Compound  Space group  Case  Theory  Remark  Result
4H-SiC  -  pair made of C on the Si site and a F-for-C substitution, on the hexagonal site of Si and the quasi-cubic site of C, net spin 0 μB at charge +1 and 1 μB at charge 0  DD-r2SCAN  may be a broken-symmetry spin state; one vibration describes it poorly; such values missed their lab check  Huang-Rhys parameter for charge state +1, from the relaxed geometry of charge state 0 22; effective phonon frequency ħΩ for charge state +1 in the +1/0 configuration coordinate diagram 33 meV; Huang-Rhys parameter for charge state 0, from the relaxed geometry of charge state +1 22; effective phonon frequency ħΩ for charge state 0 in the +1/0 configuration coordinate diagram 33 meV
beta-Si3N4  -  pair made of a Hf-for-Si substitution and an O interstitial defect, net spin 0 μB at charge 0 and 1 μB at charge -1  HISS  a lower electronic state was found; one charge is never the lowest (negative U); one vibration describes it poorly; such values missed their lab check  Huang-Rhys parameter for charge state 0, from the relaxed geometry of charge state -1 69; effective phonon frequency ħΩ for charge state 0 in the 0/-1 configuration coordinate diagram 44 meV; Huang-Rhys parameter for charge state -1, from the relaxed geometry of charge state 0 55; effective phonon frequency ħΩ for charge state -1 in the 0/-1 configuration coordinate diagram 51 meV
cubic GaAs  -  pair made of a Te-for-As substitution and the As vacancy, net spin 1 μB at charge +1 and 0 μB at charge 0  HISS  one charge is never the lowest (negative U); one vibration describes it poorly; from an extrapolated curve; such values missed their lab check  Huang-Rhys parameter for charge state +1, from the relaxed geometry of charge state 0 66
alpha-quartz SiO2  P3221, #154  pair made of a P-for-Si substitution and the Si vacancy, net spin 1 μB at charge 0 and 0 μB at charge -1, in a metastable form at charge -1  DD-r2SCAN  one vibration describes it poorly; such values missed their lab check  Huang-Rhys parameter for charge state 0, from the relaxed geometry of charge state -1 59; effective phonon frequency ħΩ for charge state 0 in the 0/-1 configuration coordinate diagram 34 meV; Huang-Rhys parameter for charge state -1, from the relaxed geometry of charge state 0 45; effective phonon frequency ħΩ for charge state -1 in the 0/-1 configuration coordinate diagram 47 meV; spectral width of the emission at T = 0 K (h⁺ capture, initial q = -1) 0.63 eV
α-quartz GeO2  -  F-for-O substitution, net spin 0 μB at charge +1 and 1 μB at charge 0  DD-r2SCAN  one charge is never the lowest (negative U); one vibration describes it poorly; from an extrapolated curve; such values missed their lab check  Huang-Rhys parameter for charge state 0, from the relaxed geometry of charge state +1 96
A-type La2O3  -  vanadium-for-La substitution, net spin 2 μB at charge 0 and 3 μB at charge -1  HISS  one vibration describes it poorly; from an extrapolated curve; such values missed their lab check  Huang-Rhys parameter for charge state -1, from the relaxed geometry of charge state 0 83
InGaZnO4  P2/m  Hf on In's site next to a vacancy of Ga, with its cations ordered, on the In site with 6 O neighbours at a mean 2.19 Å, net spin 3 μB at charge +3 and 2 μB at charge +2  r2SCAN  the same atoms are lower as another defect; the spin is unsure; one charge would lose its carrier to a band; one vibration describes it poorly; from an extrapolated curve; such values missed their lab check  Huang-Rhys parameter for charge state +2, from the relaxed geometry of charge state +3 19